First-principles data

Hf5Nb4C6 (P1, #1) was studied in HSE03 (remark: doubtful: it includes the strain energy of another functional's geometry), where its energy of mixing from Hf3C2 and Nb3C2 in the R-3m structure equals -11.93 meV/atom.